{"formula": "PtPd3Te4Se4", "sg": "Cm", "xc": "OFR2", "remark": "doubtful: it includes the strain energy of another functional's geometry", "energy of formation [eV per atom]": -0.4}
{"formula": "epsilon-InSe", "case": "point defect B_Se (site 2 of 2), 1 in every 16 substituted", "xc": "r2SCAN+D3(BJ)", "substitution energy [eV]": 4.8}
{"formula": "ScAlO3 perovskite(100) slab", "sg": "Pnma, No. 62", "case": "10.4 Å thick layer", "xc": "HSE06", "surface energy [J/m²]": 1.7}
{"formula": "TlPbBr3(100) slab", "sg": "Cmcm, No. 63", "case": "8.7 Å thick layer", "xc": "HSE06", "surface energy [J/m²]": 0.1}
{"formula": "Co3Ni2O8", "sg": "C2/m", "xc": "r²SCAN", "shortest distance between two atoms [Å]": 1.819}
{"formula": "Y3Cu", "sg": "P4/mmm", "case": "(110) surface, 9.8 Å film", "xc": "r²SCAN", "surface energy [J/m²]": 1.0}
{"formula": "WB", "case": "(100) film, thickness ~10 Å, Fe replacing the outermost W atoms", "xc": "PBEsol", "net moment [μB per atom]": 0.3}
{"formula": "Mg8Ag6Sn(11-20) slab", "sg": "R-3, No. 148", "case": "8.0 Å thick layer", "xc": "HSE06", "work function [eV]": 3.9}
{"formula": "BaAu2GaSi", "sg": "P4/nmm, No. 129", "case": "point defect V_Ga (q = 0), 30-atom supercell, elemental reference states", "xc": "PET-MAD-S 1.6 (machine-learned potential)", "defect formation energy [eV]": 1.0}
{"formula": "Cs2KRbTe4Se2", "sg": "Cm, No. 8", "xc": "PET-OMAD-S (machine-learned potential)", "remark": "doubtful: it relaxed to a cell whose proportions differ from the given one's by over 8%", "bulk modulus [GPa]": 15}
{"formula": "MgGa2(0001) slab", "sg": "P63/mmc, No. 194", "case": "10.2 Å thick layer", "xc": "PET-OMAD-S (machine-learned potential)", "surface energy [J/m²]": 1.3}
{"formula": "TiIrP", "sg": "Pnma", "case": "neutral O interstitial, 24-atom cell", "xc": "r²SCAN", "largest shift of a host atom [Å]": 0.276}